Task: estimate the revTPSS result for NiAs-type ZrTe.
Answer: density of states within about 0.2 eV of the Fermi level 0.295 states/eV per atom and energy relative to the Pnma structure 10.34 meV/atom

Q: What does MACE-MPA-0 (machine-learned potential) give for CuLi6Cl8 (Fm-3m, No. 225)?
A: The shear modulus (Hill average) is 11.00 GPa, the Young's modulus (Hill average) is 29.59 GPa, the elastic constant C11 is 37.95 GPa, the elastic constant C12 is 28.70 GPa and the elastic constant C44 is 19.39 GPa.